Crystal & Space group & System & Method & Remark & Result \\
\hline
NbMoSe4 & - & sheet & HSE & - & N(E) within ~0.4 eV of E_F 0.366 states/eV per atom \\
PbIn₂HgBr₄ & C2/m & - & MS2 & doubtful: it includes the strain energy of another functional's geometry & formation energy from the elements -0.66 eV per atom \\
ordered GeS₀.₂₅Se₀.₇₅ & - & two-dimensional crystal & PBEsol+SOC & - & ionisation energy 4.33 eV \\
Mg3Zn3Ga2 & Cmcm & - & r²SCAN & - & formation energy from the elements -0.10 eV per atom \\
CuNiYLa & Amm2 & neutral Y-site vacancy (VY), 24-atom cell, from the pure elements & LDA & doubtful: it includes the strain energy of another functional's geometry & energy of formation 2.76 eV \\
CuAuAgZn4 & P2/m & - & PET-OMat-S (machine-learned potential) & - & V/N 16.2 Å3/atom \\
NpH3 & P-3m1 & La substituting for Np, 1 in 12 & LDA & - & N(E) within ~0.4 eV of E_F 1.230 states/eV per atom; spin polarisation near the Fermi level 7.41 %; cell spin magnetic moment 3.6 μB; maximum local spin moment 2.753 μB \\
B₃AlNAsP₂ & Pm & - & GGA-PBEsol & - & V/N 12.1 Å3/atom \\
ordered Sn₀.₁₈₇₅Ge₀.₈₁₂₅ & Cm & neutral Ge-site vacancy (VGe) (site 7 of 13), 48-atom cell & LDA & doubtful: a label or description may not fit the structure that was computed & N(E) within ~0.4 eV of E_F 0.176 states/eV per atom \\
Cd₃PI₃ & Pm & Hg incorporated on the Cd sublattice (HgCd) (site 2 of 3), 1 in 12 & HSE & - & computed widest DOS gap near the Fermi level E_F 2.168 eV; computed gap between the highest occupied and lowest unoccupied levels 2.168 eV \\
Pd₂Li & Fd3̄m & Au incorporated on the Li sublattice (AuLi), 1 in 8 & AM05 & - & N(E) within ~0.4 eV of E_F 0.502 states/eV per atom \\
Ga₂AuBa & Cmcm & - & r²SCAN & - & N(E) within ~0.2 eV of E_F 0.431 states/eV per atom \\
AuRh₃La₂ & R3̄m & neutral Rh on the La site (RhLa), 24-atom cell & GGA-PBEsol & - & N(E) within ~0.4 eV of E_F 0.720 states/eV per atom \\
Sn₅In & - & slab model of the (010) surface, about 14 Å thick ({110} on the underlying tetragonal axes), with Pb for the outermost Sn & AM05 & - & electron work function 3.34 eV \\
CoCaNaH₆ & F4̄3m & - & SevenNet-0 (machine-learned potential) & without LO-TO splitting & highest phonon wavenumber at q = 0 (without LO–TO splitting) 1690 cm⁻¹ \\
Zn₄PdPt₅ & P4/mmm & - & PET-OMat-S (machine-learned potential) & - & V/N 14.8 Å3/atom \\